Computed values

rhombohedral Fe6CoAl [R-3m]
functional: r2SCAN with spin-orbit coupling, self-consistent
magnetic anisotropy energy density K calculated self-consistently with r²SCAN: 0.20 MJ/m³
E_MCA per magnetic atom (self-consistent r2SCAN+SOC): 0.017 meV

tetragonal YMnSi [P4/nmm]
functional: r2SCAN with spin-orbit coupling, self-consistent
magnetic anisotropy energy density K calculated self-consistently with r²SCAN: 0.34 MJ/m³
E_MCA per magnetic atom (self-consistent r2SCAN+SOC): 0.122 meV

eta-Mn3N2
functional: r2SCAN with spin-orbit coupling, self-consistent
magnetic anisotropy energy density K calculated self-consistently with r²SCAN: -1.59 MJ/m³
E_MCA per magnetic atom (self-consistent r2SCAN+SOC): -0.175 meV

tetragonal Fe2MnGa [I4/mmm]
functional: r2SCAN with spin-orbit coupling, self-consistent
magnetic anisotropy energy density K calculated self-consistently with r²SCAN: 0.47 MJ/m³
E_MCA per magnetic atom (self-consistent r2SCAN+SOC): 0.052 meV

tetragonal GdTe2 [P4/nmm]
functional: r2SCAN with spin-orbit coupling, self-consistent
magnetic anisotropy energy density K calculated self-consistently with r²SCAN: 0.43 MJ/m³
E_MCA per magnetic atom (self-consistent r2SCAN+SOC): 0.241 meV

tetragonal Ni4Ir [I4/mmm]
functional: r2SCAN with spin-orbit coupling, self-consistent
magnetic anisotropy energy density K calculated self-consistently with r²SCAN: -1.36 MJ/m³
E_MCA per magnetic atom (self-consistent r2SCAN+SOC): -0.097 meV

rhombohedral Zr3Co8Zn [R3m]
functional: r2SCAN with spin-orbit coupling, self-consistent
magnetic anisotropy energy density K calculated self-consistently with r²SCAN: 0.14 MJ/m³
E_MCA per magnetic atom (self-consistent r2SCAN+SOC): 0.017 meV